| Compound | Space group | System | Method | Lowest ω_opt(Γ) (< 0 if imaginary) [1/cm] |
|---|---|---|---|---|
| SrAu2Si2 | No. 139 | on the lattice of LaAu2Si2 | HSE06 | 51.18 |